- C9H7FeO4 in P-1: r2SCAN+rVV10 hole effective mass at 4° from the b axis 7.4 m_0